An O atom (bonded to 1 In, 1 Ga and 1 Zn; 3.88 Å from the defect) at interstitial H (charge -1; as H on metal; nearest metals In at 1.9 Å, In at 2.0 Å, Zn at 2.3 Å, Zn at 2.8 Å and In at 3.2 Å) in non-crystalline In–Ga–Zn oxide with [In]:[Ga]:[Zn] = 3:1:2 was studied in HSE06 on r²SCAN geometries (remark: such values missed their lab check; a learned potential made the glass; usually not the lowest form at this charge), where its quadrupole coupling C_Q of ¹⁷O equals 4.49 MHz. (La, V) co-doped monoclinic HfO2 (P21/c) with 3.12% La and 3.12% V on the cation sites (zero stress, one Hf30LaVO64 special quasirandom structure (SQS)) was studied in r²SCAN+rVV10 (remark: not checked against measurements), where its Hill bulk modulus equals 162 GPa and its Hill shear modulus equals 91 GPa. A Ga atom (bonded to 5 O; 3.09 Å from the defect) at an O vacancy holding one H (charge -1; as H on metal; the missing O was bonded to 3 Ga; nearest metals Ga at 2.0 Å, Ga at 2.0 Å, Ga at 2.6 Å, In at 3.2 Å and Ga at 3.3 Å) in amorphous In-Ga mixed oxide with a molar In-to-Ga ratio of 1:2 was studied in LAK on r²SCAN geometries (remark: such values missed their lab check; a learned potential made the glass; metals trap two of the electrons, and in HSE06 such forms are almost never as stable as charge +1), where its quadrupole coupling C_Q of ⁷¹Ga equals 15.8 MHz. Within DD-PBE0 on HSE06 geometries, Ga on Zr's site next to Ti on Zr's site in monoclinic ZrO2 (P21/c) (charge 0, spin 1/2, about C1 symmetry, nucleus: Ti with 7 O at 1.85 to 2.48 Å, part of the defect, 1.96 Å from the atom with the most spin) (remark: transition-metal guests' couplings missed their lab check; a lower, rearranged state exists; much of the isotropic part may be the PAW potential's error; the orbital term is left out, and may be large) is found to have an isotropic ⁴⁷Ti hyperfine coupling a of 4.44 MHz. A Ga atom (bonded to 5 O; to 4 O without the defect; 2.49 Å from the defect) at interstitial H (charge -1; as a hydroxyl; nearest metals Ga at 2.4 Å, Ga at 2.5 Å, Zn at 2.8 Å, Ga at 2.9 Å and Ga at 3.0 Å) in amorphous Ga-Zn mixed oxide with a molar Ga-to-Zn ratio of 5:1 was studied in LAK on r²SCAN geometries (remark: such values missed their lab check; a learned potential made the glass; metals trap two of the electrons; includes a lasting rearrangement of the glass), where its quadrupole coupling C_Q of ⁷¹Ga equals 10.8 MHz. Within r²SCAN+rVV10, the band of the O-H stretch of hydrogen-bonded OH bonded to Si (one mode per cell) at the reacting site after the step O-SiMe3* + MoO2Cl2 → O-MoO2Cl* + SiMe3Cl (earlier: SiMe3(NMe2) binds at O-H and loses NMe2 as HNMe2) on α-cristobalite SiO2(101) with 4.9 single silanols per nm² (1.6 nm² cell) (remark: such values missed their lab check in r2SCAN+rVV10; the product may have lower forms) is found to have a harmonic wavenumber of 3563 cm-1 and a harmonic wavenumber with D in place of H of 2597 cm-1. The V_Al–Cl complex in NbAl3 (I4/mmm) (symmetry-distinct Al site of lowest energy, 4 Cl–Nb and 8 Cl–Al contacts, vacancy creation included, Cl2 gas and elemental Al as reservoirs) was studied in r²SCAN+rVV10 on rescaled r²SCAN geometries (remark: not checked against measurements), where its solution energy (without zero-point energy) equals 2.89 eV and its solution energy (with zero-point energy from r2SCAN) equals 2.90 eV. Within PBEsol on r²SCAN+rVV10 geometries, a zero-bias MIM junction of FE Hf0.5Zr0.5O2(001) (Pca2_1) with W(110) on both sides (8-cation-layer ordered-alloy film, bcc-W electrodes strained to the film lattice, monodomain, sharp interfaces, P relative to cubic fluorite, topmost cation layer fully substituted with La, 1/2 O vacancies at the top interface per cation in that layer, P pointing toward the top electrode) (remark: not checked against measurements) is found to have an out-of-plane electric field in the film (negative if it opposes the polarization) of 0.6 MV/cm. Within r²SCAN, an O atom (bonded to 3 In and 1 Zn; 3.72 Å from the defect) at interstitial H (charge +1; as a hydroxyl; nearest metals Zn at 2.4 Å, In at 2.5 Å, Zn at 2.5 Å, In at 2.9 Å and Zn at 3.1 Å) in amorphous In-Zn mixed oxide with a molar In-to-Zn ratio of 2:1 (remark: not checked against measurements; a learned potential made the glass; without the cell's charged background, about 0.2 eV higher per unit of positive charge; with the core hole its sign may differ) is found to have an initial-state O 1s binding-energy shift (relative to its element's mean in the defect-free film) of 0.12 eV and an initial-state O 1s binding-energy shift (relative to the same atom without the defect) of 0.04 eV. Within r²SCAN+rVV10, rs-GaN with 4.17 cation% Fe (zero stress, one Ga46Fe2N48 special quasirandom structure (SQS)) (remark: the same calculation in HSE06 missed its lab check) is found to have a calculated band gap (counting any defect levels) of 0.71 eV. C replacing O adjacent to Fe replacing Ga (C_O–Fe_Ga) in monoclinic Ga2O3 (charge +3, spin 2, on the Ga site with 6 O at a mean 2.00 Å and the O site with 3 Ga at a mean 1.87 Å, about Cs symmetry, nucleus: Ga with 5 O at 1.88 to 2.03 Å, 3.52 Å from the atom with the most spin, mean of 2 alike) was studied in HSE06 (remark: the isotropic part lacks core polarization), where its principal ⁶⁹Ga hyperfine value (smallest in size) equals 6.80 MHz, its principal ⁶⁹Ga hyperfine value (middle in size) equals 6.96 MHz and its principal ⁶⁹Ga hyperfine value (largest in size) equals 8.90 MHz. Within RPBE on rescaled rev-vdW-DF2 geometries, an atomic O overlayer on TiSi(210) with mixed Si/Ti termination (axes b < c < a, 5.1 O atoms/nm²) (remark: the same calculation in rev-vdW-DF2 missed its lab check on pure metals) is found to have a mean adsorption energy per O atom (O taken from gaseous H2O minus H2, negative if exothermic) of -1.11 eV. Within ωB97X-D3(BJ), the gas-phase ligand substitution of Hf(CH3O)4 with SiH3N(CH3)2, giving Hf(N(CH3)2)(CH3O)3 and releasing SiH3OCH3 is found to have a Hf-N distance (new bond in the first product) of 2.04 Å, a Hf-N Mayer bond order (new bond in the first product) of 0.99, a Hirshfeld charge on the Hf in the first product of 0.83 e, a Si-O distance (new bond in the second product) of 1.65 Å, a Si-O Mayer bond order (new bond in the second product) of 1.13 and a Hirshfeld charge on the Si in the second product of 0.38 e. The reaction La* + Cl* + CF3COOH(g) → La(CF3COO)* + HCl(g) at a top La atom (originally bonded to 8 Cl) on (10-10) LaCl3 (lateral cell area of 1.96 nm²) was studied in r²SCAN+rVV10 (remark: not checked against measurements), where its reaction energy of the ligand's uptake equals -0.38 eV. An Al atom (bonded to 1 O at 1.93 Å and 7 Ti at 2.74 to 3.10 Å; 3.1 Å from the defect's centre; in the electrode's outer plane) at a Ti vacancy (in the electrode's outer plane) in a stack of Ti3AlC(001)–amorphous HfO2–Ti3AlC(001) junction was studied in LAK ΔSCF on r²SCAN geometries (remark: atoms' shifts narrowly missed their lab check; one small model of the interface; the stack's own moments are left out; the frozen core made Al's shifts 12% off in test molecules), where its core-level Al 2p binding-energy shift (relative to the mean line inside the electrode without the defect) equals 0.25 eV. Within HSE06 on r²SCAN geometries, an In atom (bonded to 5 O; to 6 O without the defect; 2.56 Å from the defect) at an O vacancy holding one H (charge +1; as H on metal; the missing O was bonded to 3 In and 1 Zn; nearest metals In at 2.1 Å, In at 2.2 Å, In at 2.6 Å, Zn at 3.3 Å and In at 3.4 Å) in amorphous In-Zn oxide (In:Zn = 5:1) (remark: such values missed their lab check, which had only other elements; a learned potential made the glass) is found to have a quadrupole coupling C_Q of ¹¹⁵In of -329 MHz. Within HSE06, Pt on Si's site next to Se on Si's site in diamond cubic Si (Fd-3m) (net spin 1 μB at charge +1 and 2 μB at charge 0) (remark: the spin is unsure; such barriers missed their lab check, and real ones can be far lower) is found to have a Marcus capture barrier (electron capture at charge +1) of 0.18 eV and a Marcus capture barrier (hole capture at charge 0) of 0.67 eV. Within r²SCAN, MoSi2 (P6222) (C40 phase, pure shear stress on the (0001) plane in the [-12-10] direction) (remark: treated as a metal, though r2SCAN gives it a small gap) is found to have a true shear stress (at 19.8% shear strain) of 26.4 GPa, a true shear stress (at 20.6% shear strain) of 26.7 GPa, a true shear stress (at 21% shear strain) of 26.8 GPa, a true shear stress (at 21.4% shear strain) of 26.2 GPa, a true shear stress (at 21.9% shear strain) of 17.2 GPa and a true shear stress (at 22.8% shear strain) of 14.9 GPa. Within HSE06+D3(BJ), the H interstitial near the amorphous HfO2/monolayer WS2 interface (within amorphous HfO2, 5.6 Å off interface 2, attached to 1 O in charge state q = +1, to 3 Hf in charge state q = -1) (remark: one site in one model; the H stays a proton, with its electrons on the stack's own atoms) is found to have a net spin moment (charge state 0) of 1 μB, a length of the H atom's shortest bond, to O (charge state 0) of 1.029 Å, an intrinsic atomic orbital (IAO) charge of the H atom (charge state 0) of 0.24 e and a largest Hirshfeld spin of one atom, on Hf (charge state 0) of 0.24 μB. Within r²SCAN on HSE06 geometries, W on Hf's site next to a vacancy of Zr in HfZrO4 (Pc) (polar orthorhombic phase, Hf and Zr in alternate (001) planes, charge -1, spin 1/2, about C1 symmetry, nucleus: O with 2 Hf at 2.16 to 2.29 Å, 2 Zr at 2.18 to 2.27 Å and 1 O at 2.22 Å, 2.22 Å from the atom with the most spin) (remark: this charge is never the stable one) is found to have a quadrupole coupling eQVzz/h of ¹⁷O of -2.52 MHz and a net spin on the atom (in its Voronoi cell) of 0.176 electrons. the reaction HCOOH* → HCO* + OH* on Ir(111) precovered with 3.9 CO per nm² (1.03 nm² cell) was studied in optB88-vdW//rev-vdW-DF2 (remark: the same calculation in rev-vdW-DF2 missed its lab check on clean surfaces' barriers; any barrier to entering the layer is left out), where its energy of the transition state relative to the gas-phase reactant equals -0.21 eV. Within TASK on r²SCAN+rVV10 geometries, γ-polytype InSe (R3m) where Cd occupies 6.25% of the In sites, dopant density 1.1 × 10²¹ cm⁻³ (bulk vdW solid, neutral dopant array, site coordinated by 3 Se plus 1 In in the lower half of the layer (z), undoped-host lattice parameters from r2SCAN+rVV10, site point group 3m, SOC off) (remark: the same calculation in HSE06 missed its lab check; another form is close in energy, and other methods may prefer it) is found to have a calculated change in the band gap on doping (between the host-like band edges) of -0.092 eV. the reaction Sc(Me-amd)2* + H* → Sc(Me-amd)* + HMe-amd* on Sc/Si-terminated ScSi(010) (axes c < a < b) (HMe-amd: N,N'-dimethylacetamidine, Me-amd: N,N'-dimethylacetamidinate) was studied in r²SCAN+rVV10//rev-vdW-DF2 (remark: this method puts whole depositions too far uphill), where its reaction energy (each species adsorbed separately) equals 2.53 eV. An O atom (bonded to 1 In and 2 Ga; 2.39 Å from the defect) at an O vacancy with one H 3.0 Å away (charge -1; as H on metal; the missing O was bonded to 1 In, 1 Ga and 1 Zn; the metals nearest to the vacant site are Zn at 1.6 Å, In at 2.0 Å, Ga at 2.5 Å, Zn at 3.1 Å and Zn at 3.5 Å) in a-InGaZnO4 (cooling rate 270 K/ps) was studied in r²SCAN (remark: not checked against measurements; a learned potential made the glass; it may ionize in a larger cell; metals trap two of the electrons, and in HSE06 such forms are almost never as stable as charge +1; includes a lasting rearrangement of the glass; without the cell's charged background, about 0.2 eV higher per unit of positive charge; with the core hole its sign may differ), where its initial-state O 1s binding-energy shift (relative to its element's mean in the defect-free film) equals 0.16 eV and its initial-state O 1s binding-energy shift (relative to the same atom without the defect) equals 0.20 eV.